The (011) surface of La4Au3Ge (space group Pmm2) (ending in La over Au, Au, La, La and Ge) was studied in r²SCAN, where its work function Φ equals 3.34 eV.
Within r2SCAN+U, the (001) surface of CeB2O4Cl (space group P-1) (ending in Cl over Ce, from the bulk band edges) is found to have an E_vac − E_VBM of 6.35 eV.
A La_Sr center in β-SrNH (under the most favorable growth conditions for the defect) was studied in r2SCAN with HSE06 band edges, where its formation energy ΔEf with the Fermi level at the center of the bandgap equals 0.06 eV.
A substitutionally disordered alloy of Bi1.429Sb2.571GeTe7 (space group P-3m1, #164) was studied in r2SCAN+rVV10, where its average volume per atom equals 32.4 A^3/atom.
A nearest-neighbor As_Si–P_Si pair in zinc-blende Si0.5Ge0.5 (ordered alloy) was studied in HSE (remark: As_Si–P_Si(+1) can rearrange into a lower defect; As_Si–P_Si can rearrange into a lower defect; P_Si(+1) can rearrange into a lower defect), where its Eb (positive = bound) for As_Si (q = +1) + P_Si (q = +1) + e⁻ → (As_Si–P_Si) (q = +1) equals -0.09 eV.
The (010) face of magnesium vanadium oxide MgV6O15 (space group Cm, #8) (MgV6O15-terminated, with MgV6O15 beneath) was studied in r²SCAN, where its surface energy per unit area equals 0.67 J/m2.
Bi vacancy in Sr3BiN (space group Pm-3m) was studied in r2SCAN+rVV10 with HSE06 band edges (remark: further charges may be stable), where its emission linewidth at room temperature for electron capture by the +2 charge state equals 0.30 eV.
The (116) face of Sr2NdCu2NbO8 (space group I4/mcm, #140) (terminated by a half layer of O, with 2 O beneath) was studied in r²SCAN (remark: 4f levels left out), where its filled surface-state level above Ev equals 0.23 eV, its unoccupied surface-state depth (Ec − Ess) equals 0.10 eV and its mean tensile surface stress (τ11 + τ22)/2 equals 0.9 N/m.
The (10-1) face of strontium zinc vanadium oxide SrZnV2O7 (space group P21/c, #14) (O-terminated, with ZnO and VO beneath, from the bulk band edges) was studied in HSE, where its conduction band minimum below the vacuum level equals 3.80 eV.
A Nb_Ti center in titanite (CaTiSiO5) (space group C2/c, #15) was studied in r2SCAN with HSE06 band edges (remark: further charges may be stable), where its N_unpaired (q = +1) equals 0.00 and its N_unpaired (q = 0) equals 1.
Within r²SCAN, the (001) face of zirconium niobium oxide ZrNbO4 (space group C2/m, #12) (O-terminated, with NbO2 beneath) is found to have a surface energy per unit area of 0.79 J/m2.
A dilute solid solution of cobalt in inverse perovskite Ti3AlN was studied in r²SCAN (remark: it replaces Al; with a chemical potential of -0.78 eV for the replaced atom), where its heat of solution with respect to the pure elemental solute equals -0.37 eV.